Calculated properties

HISS gives O-vacancy defect near the interface between Al2O3 and Al0.25Ga0.75N(0001) (3.1 Å from the Ga-face Al0.25Ga0.75N (0001) interface (interface 1) into the amorphous Al2O3, bonded to 3 Al) (remark: one site in one model; a metastable level in HSE06; the same calculation in HSE06 missed its lab check) a defect transition level (+1/0) above E_V of Al0.25Ga0.75N of 3.24 eV.

TASK predicts that interstitial O near the SiO2/Al0.25Ga0.75N interfaces on both polar faces (0.4 Å into the amorphous SiO2 from interface 2, the N face, (000-1), of Al0.25Ga0.75N against SiO2, bonded to 1 N + 1 Si at charge +1, bonded to 1 Al + 1 Ga + 1 Si at charge -2) (remark: one site in one model; not converged with the cell's size; the same calculation in HSE06 missed its lab check) has a defect transition level (0/-2) above E_V of Al0.25Ga0.75N of 2.21 eV.

HSE predicts that an N dangling bond (backed by two Si) with Se in place of the N near the interface of Si3N4 on the polar faces of Al0.25Ga0.75N (1.8 Å into the amorphous Si3N4 from interface 2, the N face, (000-1), of Al0.25Ga0.75N against Si3N4) (remark: one site in one model; the glass itself may hold the carrier; this method missed its lab check) has a defect transition level (+2/+1) above E_V of Al0.25Ga0.75N of 0.67 eV.